{"formula": "C10H4N2S2", "sg": "P21/c, no. 14", "case": "biaxial ε∥ = +3%, (010) plane", "xc": "HSE06+D3(BJ)", "calculated smallest direct gap [eV]": 2.816, "hole mass (harmonic mean over directions) [m_e]": 2.540, "energy relative to the unstrained cell [meV/atom]": 1.018, "mean in-plane stress, positive in tension [GPa]": 0.425}
{"formula": "BaZrF6", "sg": "Fm-3m", "xc": "DFT (LDA)", "calculated smallest direct gap [eV]": 7.051}